Simulation summary

The ligand transfer F* + TaCl5 → Cl* + TaFCl4, which hands Cl to a top Zn atom (originally bonded to 4 F and 1 O) on fluorinated wurtzite ZnO(10-10), with 11.9 F per nm² (1.34 nm² cell) was studied in RPBE//r2SCAN+rVV10 (remark: r2SCAN+rVV10 missed its lab check on barriers; a higher saddle may lie on the way; a lower path may exist; a more strongly bound state lies off this path; the surface is metastable, as it has a lower form), where its overall barrier (largest rise from any state to a later one, desorption included) equals 0.04 eV.
near-surface diffusion of atomic H into the Mo(111) slab (H coverage 1.9 × 10¹⁴ cm⁻², on-surface → subsurface (to 2.15 Å depth), lowest-energy site for each) was studied in r2SCAN+rVV10 on rescaled rev-vdW-DF2 geometries (remark: the same calculation in rev-vdW-DF2 missed its lab check; run without spin, though it may be magnetic), where its overall barrier (without zero-point energy) equals 1.54 eV.